Simulation summary

1. MoGeSi (I4mm): rSCAN density of states N(E) averaged over approximately EF ± 0.2 eV 0.088 states/eV per atom
2. HfTaSe4 (C2/m): DFT (LDA) density of states N(E) averaged over approximately EF ± 0.2 eV 0.357 states/eV per atom
3. WRh3 (P63/mmc), (0001)-oriented surface, 10.8 Å slab: DFT-r2SCAN density of states N(E) averaged over approximately EF ± 0.2 eV 0.964 states/eV per atom
4. TiSi (Cmmm), (100)-oriented surface, 14.5 Å slab: DFT-PBEsol density of states N(E) averaged over approximately EF ± 0.2 eV 0.664 states/eV per atom
5. NbTiO4 (Cmmm), (010)-oriented surface, 13.6 Å slab: DFT-PBE density of states N(E) averaged over approximately EF ± 0.2 eV 0.583 states/eV per atom
6. NbMoN2 (P3m1): DFT-r2SCAN density of states N(E) averaged over approximately EF ± 0.2 eV 0.311 states/eV per atom
7. TaNb2WO8 (Cmm2), (010)-oriented surface, 10.5 Å slab: DFT-PBE density of states N(E) averaged over approximately EF ± 0.2 eV 0.395 states/eV per atom
8. Ta2VC3 (Immm), (010) surface, 6.5 Å film: DFT-PBE (remark: doubtful) density of states N(E) averaged over approximately EF ± 0.2 eV 0.457 states/eV per atom
9. HfTa2Nb2C5 (Cm), (010)-oriented surface, 8.9 Å slab: DFT-PBE (remark: doubtful) density of states N(E) averaged over approximately EF ± 0.2 eV 0.302 states/eV per atom
10. Si2CGe (P3m1): DFT (LDA) density of states N(E) averaged over approximately EF ± 0.2 eV 0.182 states/eV per atom
11. HfVNiSi2 (I-4m2), (100)-oriented surface, 3.7 Å slab: DFT-PBE density of states N(E) averaged over approximately EF ± 0.2 eV 0.987 states/eV per atom
12. CuTiO2 (R-3m), (11-20)-oriented surface, 8.7 Å slab: DFT-PBE density of states N(E) averaged over approximately EF ± 0.2 eV 0.578 states/eV per atom
13. tetragonal WSi2, (101)-oriented surface, 5.9 Å slab: DFT-PBEsol density of states N(E) averaged over approximately EF ± 0.2 eV 0.646 states/eV per atom
14. Mn3Ir, (0001) film, about 8 Å thick, with Al for the outermost Mn: WC density of states N(E) averaged over approximately EF ± 0.2 eV 0.922 states/eV per atom
15. WMoGeSi3 (P4mm), (110) surface, 4.6 Å film: DFT-PBEsol density of states N(E) averaged over approximately EF ± 0.2 eV 0.774 states/eV per atom
16. L12-ordered PtFe3, (111)-oriented surface, 8.6 Å slab: DFT (LDA) (remark: doubtful) density of states N(E) averaged over approximately EF ± 0.2 eV 1.315 states/eV per atom
17. B1 ScSb, (001)-oriented surface, 8.8 Å slab: DFT-PBEsol density of states N(E) averaged over approximately EF ± 0.2 eV 0.200 states/eV per atom
18. W2MoCrN4 (Cm): DFT-PBE density of states N(E) averaged over approximately EF ± 0.2 eV 0.564 states/eV per atom, degree of spin polarisation around EF 21.15 %, highest spin moment of any atom 1.592 Bohr magnetons
19. WMo3 (Cmmm), (010) surface, 4.4 Å film: DFT (LDA) (remark: doubtful) density of states N(E) averaged over approximately EF ± 0.2 eV 1.071 states/eV per atom
20. TaNb3Ru4 (Cmmm): DFT-PBEsol density of states N(E) averaged over approximately EF ± 0.2 eV 0.851 states/eV per atom, shear modulus (VRH average) 94.22 GPa, VRH-averaged elastic modulus E 252.1 GPa
21. Hf3TiC2N2 (P4mm), (110) surface, 6.8 Å film: DFT-PBE density of states N(E) averaged over approximately EF ± 0.2 eV 0.254 states/eV per atom
22. ZrTiC2 (Pmmn), (010)-oriented surface, 9.0 Å slab: DFT-PBE density of states N(E) averaged over approximately EF ± 0.2 eV 0.159 states/eV per atom
23. TiRu2Cu (P4/mmm): DFT-PBE density of states N(E) averaged over approximately EF ± 0.2 eV 1.125 states/eV per atom, average electron speed at the Fermi level 3.360 10⁵ m/s
24. Nb2As3P, (010) thin film, ~8 Å thick, indexed on the ordered crystal's axes, outermost As replaced by Bi: DFT-PBEsol density of states N(E) averaged over approximately EF ± 0.2 eV 0.516 states/eV per atom
25. GeSi2C2Sn (P3m1): DFT-r2SCAN density of states N(E) averaged over approximately EF ± 0.2 eV 0.119 states/eV per atom
26. Co3Ag (Pmmn), (100)-oriented surface, 8.2 Å slab: DFT-PBEsol density of states N(E) averaged over approximately EF ± 0.2 eV 1.061 states/eV per atom, degree of spin polarisation around EF -74.89 %, highest spin moment of any atom 1.876 Bohr magnetons
27. marcasite-type CuSe2, (010)-oriented surface, 12.5 Å slab: PBE+D3(BJ) density of states N(E) averaged over approximately EF ± 0.2 eV 0.526 states/eV per atom
28. HfTiSi4 (F222), (110)-oriented surface, 8.4 Å slab: DFT-r2SCAN density of states N(E) averaged over approximately EF ± 0.2 eV 0.544 states/eV per atom
29. SnPbGe2 (Pmn21), (100)-oriented surface, 6.6 Å slab: r2SCAN+D3(BJ) density of states N(E) averaged over approximately EF ± 0.2 eV 0.344 states/eV per atom
30. Hf2MnCo (P4/mmm), (110) surface, 4.4 Å film: LDA (VWN) (remark: doubtful) density of states N(E) averaged over approximately EF ± 0.2 eV 1.745 states/eV per atom
31. O'3-NaNiO2 (C2/m), (100)-oriented surface, 7.5 Å slab: DFT-PBEsol density of states N(E) averaged over approximately EF ± 0.2 eV 0.372 states/eV per atom, degree of spin polarisation around EF -56.08 %, highest spin moment of any atom 0.641 Bohr magnetons
32. Fe2Ni3, (001) film, about 13 Å thick ({110} on the underlying cubic axes): DFT-PBE density of states N(E) averaged over approximately EF ± 0.2 eV 0.981 states/eV per atom, degree of spin polarisation around EF -69.23 %, highest spin moment of any atom 2.725 Bohr magnetons